Calculated properties

BaPd$_{3}$Ge [I4mm] was studied in PET-MAD-S 1.6 (machine-learned potential), where its formation energy from the elements equals -0.64 eV atom⁻¹.